Computed values

With B3LYP-D4/C-PCM, we obtain for the aqueous cleavage of the Ge-Ge bond of GeH2(GeH3)-GeH3 (a cluster model of germanium) by HF (6 further explicit waters, etchant at 1 mol/L, direct path with no adduct) (remark: this method missed its lab check; ωB97M-V's barriers for Ge and SiGe are far above those from measured etch rates) a Gibbs energy rise at 25 °C (between the two points that set ωB97M-V's barrier) of 166.5 kJ/mol.
Calculations on the aqueous Al–P oxidation reaction between Br2 and the AlCl2(H2O)–PH2 molecular cluster model of AlP (stepwise oxidative pathway, 1 M etchant, 3 added explicit waters) with B3LYP-D4/C-PCM (remark: this method missed its lab check; rough, as its top isn't a saddle; the metal has fewer neighbors than in many solids, so may react far more easily than its film; the metal may hold too few waters; ωB97M-V's barriers on metals are below measured ones) yield a Gibbs energy rise at 25 °C (between the two points that set ωB97M-V's barrier) of 7.7 kJ/mol.
Calculations on the aqueous cleavage of the Si-O bond of Si(CH3)(OH)2-OSiH3 (a cluster model of a low-k organosilicate) by water (1 further explicit water, in pure water, direct path with no adduct) with B3LYP-D4/C-PCM (remark: this method missed its lab check) yield a Gibbs energy rise at 25 °C (between the two points that set ωB97M-V's barrier) of 136.4 kJ/mol.
With B3LYP-D4/C-PCM, we obtain for the aqueous cleavage of the Si-N bond of Si(NHSiH3)2(OH)-NHSiH3 (a cluster model of silicon nitride) by F⁻ with NH4⁺ (3 further explicit waters, etchant at 1 mol/L, its parts already together, associative path) (remark: this method missed its lab check; ωB97M-V's Si-N barriers are far below those from measured etch rates) a Gibbs energy rise at 25 °C (between the two points that set ωB97M-V's barrier) of 62.5 kJ/mol.
Calculations on the rupture of the Si–N linkage of SiF<sub>3</sub>–N(SiH<sub>3</sub>)<sub>2</sub> (a molecular model of silicon nitride) on reaction with the F⁻ ion in water (6 additional explicit water molecules, 1 M etchant, associative mechanism) with B3LYP-D4/C-PCM (remark: this method missed its lab check; ωB97M-V's Si-N barriers are far below those from measured etch rates) yield a Gibbs energy rise at 25 °C (between the two points that set ωB97M-V's barrier) of 45.5 kJ/mol.
With B3LYP-D4/C-PCM, we obtain for the SiH<sub>2</sub>(GeH<sub>3</sub>)-GeH<sub>3</sub> + H<sub>2</sub>O<sub>2</sub> reaction in water (Si–Ge bond oxidation, cluster model of SiGe) ([etchant] = 1 mol/L, no additional explicit waters, single-step oxidation) (remark: this method missed its lab check; ωB97M-V's barriers for Ge and SiGe are far above those from measured etch rates) a Gibbs energy rise at 25 °C (between the two points that set ωB97M-V's barrier) of 170.4 kJ/mol.
Calculations on the aqueous cleavage of the Si-Ge bond of Si(OH)3-Ge(GeH3)3 (a cluster model of SiGe) by HF (3 further explicit waters, etchant at 1 mol/L, associative path) with B3LYP-D4/C-PCM (remark: this method missed its lab check; ωB97M-V's barriers for Ge and SiGe are far above those from measured etch rates) yield a Gibbs energy rise at 25 °C (between the two points that set ωB97M-V's barrier) of 60.3 kJ/mol.
Calculations on aqueous Si–Si hydrolysis of the silicon model cluster SiH<sub>2</sub>(SiH<sub>3</sub>)–SiH<sub>3</sub> (microsolvated by 6 additional waters, in pure water, direct adduct-free channel) with B3LYP-D4/C-PCM (remark: this method missed its lab check) yield a Gibbs energy rise at 25 °C (between the two points that set ωB97M-V's barrier) of 140.3 kJ/mol.